Calculated properties

formula, symmetry, system, method, remark, quadrupole coupling constant eQV_zz/h for titanium-47 [MHz], η_EFG
anatase TiO₂, I4₁/amd, "Fe atom occupying a Ti lattice site, charge +2, spin 2, about Cs symmetry, nucleus: Ti with 6 O at 1.89 to 2.03 Å, 3.02 Å from the atom with the most spin", HSE06, "not checked against measurements; a lower, rearranged state exists; the sign means little, as η is near 1", -8.40, 0.94